First-principles data

Task: estimate the DFT-r2SCAN result for URe2 (space group P63/mmc) (+2% uniaxial strain along [0001]).
Answer: unit-cell edge length a 5.473 Å, lattice parameter c 8.314 Å, mass density 18.80 g/cm³, ⟨dNN⟩ 2.650 Å, distance from uranium to the closest atom in its first coordination shell 2.676 Å and maximum distance from U to its first-shell neighbors 2.676 Å
In the lab, unstrained URe2 (C14, P63/mmc) shows a = 5.405 Å (high-temperature form, above 180 C).

Task: estimate the DFT-HSE06 result for O6PbSr2Zr (space group Pmna).
Answer: total-energy difference E − E(ordered C2/m) 3.611 meV per atom

Task: estimate the DFT-r2SCAN result for Ir3Si2 (space group P-3m1) (+2% biaxial strain in the (0001) plane).
Answer: volume 14.4 Å³ per atom

Q: What does SevenNet-0 (machine-learned potential) give for Pb5Se6Sn (space group P-3m1) ((11-20) plane strained biaxially by +3%)?
A: The E_strained − E_unstrained is 10.68 meV per atom and the average in-plane stress (tensile positive) is 1.877 GPa.

Q: What does SCAN give for MoRu (space group Pm-3m)?
A: The magnetic moment is 0.50 Bohr magnetons per atom.

Task: estimate the HSEsol result for Ga2O7Si2 (space group C2/m).
Answer: theoretical direct band gap 5.577 eV and directionally averaged hole effective mass (harmonic mean) 1.492 m0

Task: estimate the DFT-PBEsol result for Pd15Pt (space group P-6m2).
Answer: minimum optical phonon frequency ω_min at the Γ point (imaginary modes negative) 46.02 1/cm

Q: What does PBEsol+DMFT give for Co8Pt (space group I4/mmm)?
A: The largest long-lived d-shell local moment in the paramagnetic state is 0.896 μB, the largest unscreened (instantaneous) d-shell local moment is 1.667 μB and the ratio of the quasiparticle effective mass to the band mass is 2.466.

Task: estimate the DFT-r2SCAN result for Au7CuPd (space group P-31c).
Answer: volume 16.7 Å³ per atom

Task: estimate the optB86b-vdW result for As3GaSnZn (space group Imm2) (remark: doubtful: it includes the strain energy of another functional's geometry).
Answer: ΔHf -0.17 eV atom⁻¹

Task: estimate the DFT-PBEsol result for Fe4Pd3 (space group I4/mmm).
Answer: mass density 9.938 g/cm³, ⟨dNN⟩ 2.616 Å, unit-cell edge length a 2.645 Å, lattice parameter c 25.92 Å and average distance from the Pd site to its 8 nearest neighbors 2.642 Å

Task: estimate the DFT-PBEsol result for YNi2TaO6 (space group R3).
Answer: incompressibility 164 GPa